We ran DFT-PBEsol on Sn$_{3}$Si$_{2}$ (space group R3m, no. 160) and found that its volume per atom is 28.4 Å3/atom.
We ran DFT (r2SCAN) on MgAgAlSe3 (space group Cm) (Cm order with 57% unlike pairs) and found that its volume per atom is 25.4 Å3/atom.
We ran DFT (r2SCAN) on PbGe$_{7}$SeTe$_{7}$ (space group Cm, no. 8) (ε_[100] = -1.5%, uniaxial) and found that its volume per atom is 28.4 Å3/atom.
We ran PET-OMAD-S (machine-learned potential) on NbHf$_{2}$Sb (space group Ama2, no. 40) and found that its volume per atom is 19.8 Å3/atom.